Calculated properties

r2SCAN+rVV10//rev-vdW-DF2 run on cyclo[C(CH2CH3)(O)CHCHCHCHCH](ads) on Ru(0001) (remark: the same calculation in rev-vdW-DF2 missed its lab check) finished: energy of formation from CH4(g), H2O(g) and H2(g) = 6.34 eV
ωB97X-D3(BJ) run on gaseous SrF, name: strontium monofluoride finished: Sr Hirshfeld charge = 0.50 e, F Hirshfeld charge = -0.50 e, unpaired spin population on strontium from Hirshfeld analysis = 0.99, unpaired spin population on fluorine from Hirshfeld analysis = 0.01
rev-vdW-DF2 on r2SCAN+rVV10 geometries run on one Pd atom on free-standing monolayer 1H-MoS2 with O in place of one S of the upper face (remark: the same calculation in r2SCAN+rVV10 missed its lab check; the top is a crossing of two electronic states) finished: ETS (through-sheet penetration, free atom = 0) = 2.99 eV, energy difference between the penetration transition state and an adatom on the pristine sheet, positive if the transition state is higher = 5.34 eV
r2SCAN+rVV10 run on silanol-terminated SiO2(101) in the α-cristobalite structure, αOH = 4.9 OH/nm² (single silanols only), reaction O-AlCl2* + H2O → O-AlCl(OH)* + HCl (co-reactant's ligand exchange; following O-H* + AlCl3 → O-AlCl2* + HCl; the grafted Al is bonded to one O and one OH of the surface), 1.63 nm² cell (remark: not checked against measurements) finished: ΔE_ads before reaction (negative if bound) = -1.01 eV, energy change on going from the separated reactants to the separated products = 0.22 eV, ΔE_rxn from the separated reactants to the separated products, at the most favourable site found = 0.12 eV, energy change from separated reactants to products still adsorbed on the surface = -0.29 eV, ΔE_des of the gaseous product = 0.50 eV
r2SCAN+rVV10 run on otherwise chlorine-covered, 2×1-reconstructed (001) surface of silicon, reaction SiH3CH3(g) → SiH3* + CH3* (dissociative adsorption) at the two atoms of one dimer (bare Si and bare Si), 2.36 nm² cell (remark: this method missed its lab check on barriers; a higher saddle may lie on the way) finished: E_act (adsorbed reactants → TS) = 1.24 eV, relative energy of the TS (separated reactants = 0) = 0.51 eV, barrier ΔE‡ to the back reaction = 3.05 eV
DD-RSH-CAM run on rhombohedral ordered PbZr0.5Ti0.5O3 (space group #160), Sn on the Ti site (SnTi) finished: shortest Sn–O bond length, q = +1 = 2.02 Å, off-centre displacement of the Sn atom at charge +1 = 0.12 Å, shortest Sn–O bond length, q = 0 = 2.02 Å, off-centre displacement of the Sn atom at charge 0 = 0.09 Å
PBE0-D3(BJ)/SMD//B3LYP-D4 run on Hf silicate Hf-O bond cleavage by HF (HfF3-OSi(OH)3 cluster, water as solvent), 3 further explicit waters, etchant at 1 mol/L, a path on which the metal first binds the new group (remark: this method missed its lab check; includes the metal's uptake of water; the metal may hold too few waters; forms with a further bridge, which can be much lower, were left out) finished: Gibbs energy ΔG of the post-reactive complex relative to the reactants at infinite separation (25 °C) = -84.4 kJ mol⁻¹
r2SCAN run on In-Ga-Zn oxide (amorphous, 3:1:2 metal atomic ratio), O atom (bonded to 1 In, 1 Ga and 1 Zn; 2.93 Å from the defect) at an O vacancy holding one H (charge -1; as H on metal; the missing O was bonded to 3 In; nearest metals In at 1.5 Å, In at 2.2 Å, Ga at 2.5 Å, In at 2.7 Å and In at 3.5 Å) (remark: such values missed their lab check; a learned potential made the glass; it may ionize in a larger cell; metals trap two of the electrons, and in HSE06 such forms are almost never as stable as charge +1; includes a lasting rearrangement of the glass; the sign means little, as η is near 1) finished: nuclear quadrupole coupling constant C_Q of ¹⁷O = -3.57 MHz, η (EFG) = 0.92
r2SCAN+rVV10 run on perovskite SrTiO3:Y,Ta (1 Y_Ti + 1 Ta_Ti per 4 f.u.), lowest arrangement found, stress-free, space group P1 (remark: not checked against measurements) finished: normalised weight w_O at the valence band edge = 0.96, fractional contribution of titanium to the conduction band edge = 0.86, fractional contribution of oxygen to the conduction band edge = 0.11
ωB97X-D3(BJ) run on gaseous Mo(NH2)4⁻, doublet, anion of: tetraamidomolybdenum (remark: a ground state's spin is unsure) finished: Mo Hirshfeld charge = 0.29 e, q_Hirshfeld per amido ligand = -0.32 e, unpaired spin population on molybdenum from Hirshfeld analysis = 0.86, ρ_spin(Hirshfeld) per NH₂ ligand = 0.04
transition-state theory on rev-vdW-DF2//r2SCAN+rVV10 run on bare Mo(110), reaction Mo(NtBu)2(NMe2)2 → Mo(NtBu)(NMe2)2* + NtBu* (Mo(NtBu)2(NMe2)2 = bis(tert-butylimido)bis(dimethylamido)molybdenum) at a full inhibitor layer of acetic acid (bound by AcOH → C2H3O* + O* + ½ H2; 3.9 per nm²), 1.54 nm² cell, gas at 10 Pa (remark: not checked against measurements; an unconfirmed saddle; the inhibitors move aside, over an unknown barrier; with estimated vibrations) finished: activation energy for reaction out of the adsorbed state from the Arrhenius equation at 250 °C = 1.59 eV, log10(k/s⁻¹) from the adsorbed state at 250 °C = -5.8, log10 of the back-reaction rate constant in s⁻¹ at 250 °C = 0.2, log10 of the one-way (forward) rate per site in s⁻¹ at 250 °C, with no reverse reaction = -14.6
HISS run on monoclinic ZrO2 (space group #14), Mo on the Zr site (MoZr), net spin 2 μB at charge 0 and 3 μB at charge -1 (remark: the host also self-traps holes; from an extrapolated curve; such barriers missed their lab check, and real ones can be far lower) finished: classical activation energy for hole capture at charge -1, from the CC diagram = 2.35 eV
r2SCAN + T-matrix and Boltzmann transport run on beta-Si3N4 (space group #176), Nb on the Si site (NbSi), charge +1, no free-carrier scattering, averaged over directions (remark: this method missed its lab check on dopants that give free carriers; the defect's scattering is probably a little low; may not be converged in the phonon mesh; this method makes the pure crystal's conductivity far too high) finished: κL at 300 K with 1 × 10¹⁷ defects/cm³ = 204 W/m-K, lattice thermal conductivity at 300 K for a defect concentration of 1 × 10¹⁸ cm⁻³ = 197 W/m-K, phononic thermal conductivity at 300 K with 1 × 10¹⁹ defects per cubic centimetre = 156 W/m-K, κL at 300 K with 1 × 10²⁰ defects/cm³ = 76.5 W/m-K
HSE06 ΔSCF on r2SCAN+rVV10 geometries run on hydroxyl-covered monoclinic HfO2(-111) with OH densities of 2.3 nm⁻² (terminal) and 2.3 nm⁻² (bridging), C atom (in C2H7N, which has no bond to the surface; bonded to 3 H and N; one of 2 alike) of reacted Zr(NMe2)4 (split into C6H18N3Zr (on Hf and O) and C2H7N (with H from the slab, with no bond to the surface)), coverage 0.76 per nm² (remark: its lab check passed, but had no case like this; other products may be lower) finished: C 1s core ionization energy (relative to the vacuum level of the surface with no adsorbate, calibrated using one experimental peak) = 290.78 eV
r2SCAN run on a-InGaZnO4, O atom (bonded to 2 Ga and 1 Zn; 3.66 Å from the defect) at interstitial H (charge -1; as a hydroxyl; nearest metals Zn at 2.4 Å, Ga at 2.5 Å, Ga at 2.7 Å, Zn at 2.9 Å and Zn at 2.9 Å) (remark: not checked against measurements; a learned potential made the glass; it may ionize in a larger cell; metals trap two of the electrons, and in HSE06 such forms are almost never as stable as charge +1; without the cell's charged background, about 0.2 eV higher per unit of positive charge; with the core hole its sign may differ) finished: initial-state chemical shift of the O 1s binding energy from its mean in the defect-free film = 0.27 eV, initial-state oxygen 1s core-electron binding energy minus that of the same atom without the defect = 0.01 eV
scalar-relativistic MP2 run on Ca–Cr pair (neutral atoms, isolated), lowest electronic state found, spin-unrestricted (remark: unlike r2SCAN's) finished: number of spin-up minus spin-down electrons with the atoms 0.9 Å apart = 0.00, number of spin-up minus spin-down electrons with the atoms 1.1 Å apart = 2, number of spin-up minus spin-down electrons with the atoms 1.2 Å apart = 2, number of spin-up minus spin-down electrons with the atoms 1.4 Å apart = 2, number of spin-up minus spin-down electrons with the atoms 1.5 Å apart = 2, number of spin-up minus spin-down electrons with the atoms 1.6 Å apart = 2